According to r²SCAN+U, with Yb³⁺ and U = 5 eV, Yb2O3 [P-3m1] (U: 5, valence: 3) has a position of the highest occupied 4f level (r2SCAN+U) of -3.0 eV and a position of the lowest unoccupied 4f level (r2SCAN+U) of 2.9 eV.
According to r²SCAN+U, with Eu²⁺ and U = 5 eV, LiEuSb [Pnma] (U: 5, valence: 2) has a position of the highest occupied 4f level (r2SCAN+U) of -1.8 eV and a position of the lowest unoccupied 4f level (r2SCAN+U) of 8.5 eV.
At the r²SCAN+U, with Yb³⁺ and U = 5 eV level, YbSbO4 [P2/c] (U: 5, valence: 3) shows a position of the highest occupied 4f level (r2SCAN+U) of -2.9 eV and a position of the lowest unoccupied 4f level (r2SCAN+U) of 3.2 eV.
At the r²SCAN+U, with Eu³⁺ and U = 5 eV level, Na2Eu2ZnO5 [P3m1] (U: 5, valence: 3) shows a position of the highest occupied 4f level (r2SCAN+U) of -3.4 eV and a position of the lowest unoccupied 4f level (r2SCAN+U) of 2.4 eV.